Formula  System  Functional  Remark  Ionization energy [eV]
WSSe  ultrathin sheet, -0.8% biaxial strain in its plane  PBEsol  doubtful  5.76
Mo2SSe3  sheet, +3% uniaxial strain along a shortest lattice vector, other dimensions held  PBE  doubtful  5.32
PbO  sheet, +2% uniaxial strain along a shortest lattice vector  LAK  doubtful: the cell isn't fully relaxed  4.72
WMoS4  ultrathin sheet, +2% biaxial strain in its plane  HSE06@PBE  -  5.90
Bi2Sb2Te3Se3  ultrathin sheet, -0.8% biaxial strain in its plane  PBEsol  -  5.29
GaN  ultrathin sheet  PBEsol  -  5.39
As2Sb2S3Te3  ultrathin sheet  PBE  -  4.59
ZrS2  sheet, +4% uniaxial strain along a shortest lattice vector  HSE06  -  7.03
PbBr2  ultrathin sheet  PBE  -  7.25
Cu2MnBr6  sheet  PBE  -  6.03
PbCdBr4  ultrathin sheet, +1% biaxial strain in its plane  HSE06  -  7.39
SnGeSb4Te8  sheet  PBEsol  doubtful  4.91
GeSb2SeTe3  ultrathin sheet  PBEsol  doubtful  5.82
SnSeS  sheet  HSE06@PBE  -  6.57
HfSnS2Se2  sheet, +0.5% uniaxial strain along a shortest lattice vector  r²SCAN  doubtful  6.28
CdH2O2  ultrathin sheet  LDA  -  4.42
ZrSn3S8  ultrathin sheet, -1.2% biaxial strain in its plane  r²SCAN  -  6.88
Mo3S5Te  sheet  PBE  doubtful  5.26
Bi4Se3Te3  sheet, on the lattice of Bi4S3Te3  PBE  -  5.59
GeSb2Se4  ultrathin sheet  r²SCAN  doubtful  5.87
ZrSSe  sheet, on the lattice of SnSSe  PBEsol  doubtful  5.90
BiSbSeTe2  sheet  PW91  -  5.27
NaNbCl6  sheet, -1.5% biaxial strain in its plane  HSE06@PBE  -  8.60
MnClI  ultrathin sheet  PBEsol  not the ground state; doubtful  5.35